DFT results

Crystal & Symmetry & System & Method & E$_{vac}$ − E$_{CBM}$ [eV] \\
\hline
CuAlTeS(0 1 0) surface & Cc & outermost layer Cu, subsurface TeS, from the bulk band edges & HSE06 & 3.42 \\